Calculated properties

## Ba2HfO8Si2 [P4bm, #100]
MACE-MPA-0 (machine-learned potential) results
remark: without LO-TO splitting
maximum zone-center phonon frequency (no LO-TO splitting): 1017 cm^-1